Crystal	Symmetry	System	Theory	Remark	Result
cubic Cr₃Si	Pm3̄n	Ti_Cr, substituted fraction x = 1/24	GGA-PBEsol	-	substitution energy E_sub -0.19 eV
trigonal ordered AlP₀.₅Sb₀.₅	P3m1	(112̄0) surface plane, thickness t = 4.1 Å	GGA-PBEsol	-	mean nearest-neighbour distance 2.385 Å; separation of the film's two opposite outermost atomic planes 2.983 Å; minimum interatomic distance 2.306 Å
trigonal AuCuSb₂	P3̄m1	(101̄0) surface plane, thickness t = 14.8 Å	GGA-PBEsol	-	work function Φ 4.42 eV
monoclinic Ir₄NiPdPt₂Si₈	Cm	-	r2SCAN meta-GGA	-	mean density of states in a window of roughly ±0.4 eV centred on EF 0.194 states/eV per atom
trigonal AlInN₃Sc	P3̄m1	C_N (next to 6 In), substituted fraction x = 1/24	r2SCAN meta-GGA	doubtful	total spin magnetic moment of the cell 0.377 μB; largest atomic spin magnetic moment 0.117 μB
monoclinic InN₆Sc₄Y	C2/m	-	optB88-vdW	-	calculated maximum gap around the Fermi energy 0.862 eV; calculated electronic gap between occupied and empty levels 0.862 eV
rhombohedral N₂SiZn	R3̄m	(112̄0) surface plane, thickness t = 5.7 Å	revPBE+D3(BJ)	-	ionization potential 5.04 eV
rhombohedral NaNdS₂	R3̄m	(112̄0) surface plane, thickness t = 4.1 Å	GGA-PBE	-	mean nearest-neighbour distance 2.658 Å; separation of the film's two opposite outermost atomic planes 2.043 Å; minimum interatomic distance 2.634 Å